CuSnSbS4 [Imma]; r2SCAN meta-GGA; electric field gradient Vzz at Sb: -2.91 ×10²¹ V/m²; quadrupole asymmetry parameter for antimony: 0.31; modulus of the antimony nuclear quadrupole coupling e²Qq/h: 38.3 MHz; maximum antimony nuclear quadrupole resonance (NQR) frequency: 11.3 MHz